Simulation summary

[scalar-relativistic PBE0] isolated Br⁰–Ru⁰ atom pair, ΔE = E_pair − ΣE_atom, lowest electronic state identified (remark: not checked against measurements): pair potential V(r) at r = 1.3 Å = 43.84 eV, pair potential V(r) at r = 1.4 Å = 27.11 eV, pair potential V(r) at r = 1.5 Å = 16.30 eV, pair potential V(r) at r = 1.6 Å = 8.999 eV, pair potential V(r) at r = 1.8 Å = 1.192 eV, pair potential V(r) at r = 2 Å = -1.935 eV